Within DFT (PBEsol), SiO2 (space group I41/amd) (remark: doubtful) is found to have a cell parameter along the c axis of 8.496 angstrom.

SmZnSi (space group P4/nmm) (uniaxially strained by -3% along [100]) was studied in DFT (PBE), where its cell parameter along the c axis equals 7.163 angstrom, its mass density equals 6.519 g/cm^3, its nearest-neighbor distance averaged over all atoms equals 2.735 angstrom, its min. Si–1NN distance equals 2.572 angstrom, its maximum first-shell bond length around silicon equals 2.628 angstrom and its average lateral strain equals 0.762 %.

Ba3ZrTi2O9 (space group P4/mmm) (+3% (100) biaxial strain) was studied in DFT (PBEsol), where its cell parameter along the c axis equals 12.44 angstrom, its mass density equals 5.950 g/cm^3, its nearest-neighbor distance averaged over all atoms equals 2.178 angstrom, its min. Ba–1NN distance equals 2.812 angstrom, its maximum first-shell bond length around barium equals 3.042 angstrom and its strain perpendicular to the (100) plane equals -1.670 %.

ordered ZnS0.5Se0.5 (space group P-4m2) (uniaxially strained by -0.5% along [100]) was studied in DFT (PBEsol), where its cell parameter along the c axis equals 5.515 angstrom, its mass density equals 4.842 g/cm^3, its nearest-neighbor distance averaged over all atoms equals 2.358 angstrom, its min. Zn–1NN distance equals 2.335 angstrom and its maximum first-shell bond length around zinc equals 2.424 angstrom.